{"compound": "tetragonal SnCO4(100)", "space_group": "I-4", "system": "4.8 Å thick", "method": "PBE+D3", "remark": "doubtful: it includes the strain energy of another functional's geometry", "γ_surf [J/m^2]": 0.7}
{"compound": "cubic Pb3Y(111)", "space_group": "Pm-3m", "system": "11.3 Å thick", "method": "r2SCAN", "remark": "doubtful", "electronic DOS in a window of about ±0.2 eV centered on the Fermi energy [states/eV per atom]": 0.690}
{"compound": "cubic Th3Na", "space_group": "Pm-3m", "system": "Y on the Na site, on 1 of 8 sublattice sites", "method": "r2SCAN+SOC", "remark": "doubtful: it includes the strain energy of another functional's geometry", "ΔE_sub [eV]": -1.5}
{"compound": "monoclinic ZnMg2O3(100)", "space_group": "C2/m", "system": "19.2 Å thick", "method": "PBE", "electron affinity χ [eV]": 2.7}
{"compound": "monoclinic ZnCd3Se4", "space_group": "Cm", "method": "PBEsol+D3(BJ)", "hole eff. mass (directional harmonic avg.) [m_0]": 0.199}
{"compound": "TiMoSi2", "space_group": "P-6m2", "method": "PET-OMat-S (machine-learned potential)", "remark": "without LO-TO splitting", "highest-frequency Γ mode without LO–TO splitting [1/cm]": 421}
{"compound": "trigonal Mo3Ti3C2P4", "space_group": "P-3m1", "system": "neutral Ti self-interstitial, cell size N_atoms = 48", "method": "r2SCAN", "electronic DOS in a window of about ±0.4 eV centered on the Fermi energy [states/eV per atom]": 0.399}
{"compound": "cubic AlPtMo6", "space_group": "Pm-3", "system": "neutral Pt-on-Al antisite, 32-site supercell, all Δμ = 0 relative to the elemental phases", "method": "PBEsol", "formation energy [eV]": 0.7}